Formula; Space group; Functional; Result
cubic perovskite CsGeBr3; -; r²SCAN+rVV10; volume 33 Å³/atom
MgTi3N4; Pm-3m; r2SCAN meta-GGA; "least plasma energy over polarisations 5.62 eV; share of sunlight that a flat surface absorbs 48 %; transmittance of daylight through a film 200 nm thick 4 %; ratio of the second-greatest to the greatest of the three principal plasma energies 1"